γ-InSe (R3m), isolated sheet, layer count 2 / r2SCAN+D3(BJ) / CBM effective mass: 0.17 m_0
Bi2Sb2SeTe5, As on the Te site (next to 1 Bi and 2 Sb) in a sheet, 20% As substitution / r2SCAN (remark: doubtful) / electron work function: 5.22 eV
SnGe3O8 (Immm), neutral missing Ge atom (site 2 of 2), 36-atom simulation cell, with respect to the elemental phases / SevenNet-l3i5 (machine-learned potential) / ΔE_f: 11.21 eV
SnSiO4 (1 0 0) (P-421m), t_film = 4.5 Å / PBE+D3 / valence band maximum below the vacuum level: 8.06 eV